We ran DFT (r2SCAN) on layered hexagonal (held flat) AlN with Mg on 8.33% of the cation sites and Hf on 8.33% of the cation sites (clamped to the wurtzite phase's (0001) plane at -1% biaxial strain, one quasi-random Al40Mg4Hf4N48 cell) (remark: not checked against measurements) and found that its lattice parameter a is 3.143 Å and its unit-cell parameter c is 4.550 Å.